{"compound": "clean Cu(100)", "system": "ordered monolayer of the phosphonic acid C6H7O3P (R-PO(OH)2 → RPO3H* + ½ H2, R = phenyl), 5.26 molecules per nm², 2 per cell", "method": "rev-vdW-DF2", "remark": "not checked against measurements", "work function of the surface without the monolayer [eV]": 4.81}
{"compound": "bare Mo(110)", "system": "ordered monolayer of the carboxylic acid C5H10O2 (R-COOH → RCOO* + ½ H2, R = butyl), 3.58 molecules per nm², 1 per cell", "method": "rev-vdW-DF2", "remark": "not checked against measurements", "work function of the surface without the monolayer [eV]": 4.86}